Calculated properties

B2AsP (P-4m2); DFT (LDA); alloy formation enthalpy from the F-43m parent compounds BP and BAs: 13.78 meV per atom
Al2Se5 (C2/m), neutral vacant Al site (Va_Al), 42-atom supercell, Se-rich conditions; PET-OMat-S+D3(BJ) (machine-learned potential) (remark: doubtful: the cell's symmetry or starting geometry may have kept it from a lower structure); formation energy: 1.76 eV